formula  case  method  remark  integrated IR intensity of a single line as high as the loss peak, per cell [km/mol]
α-cristobalite SiO₂(101) with a single-silanol density of 4.9 nm⁻²  loss peak (mostly the O-H stretch of hydrogen-bonded OH bonded to Si) in the infrared difference spectrum (after less before, reacting groups only, field normal to the surface, 20 cm-1 line width) of the step Al-O-H* + Hf(NMe2)4 → Al-O-Hf(NMe2)3* + HNMe2 (earlier: AlMe3 monomer binds at O-H and loses Me as CH4, then H2O replaces the grafted group's Me with OH, releasing CH4 (twice)), slab model with a cell area of 1.6 nm²  r2SCAN+rVV10  not checked against measurements; the product may have lower forms  250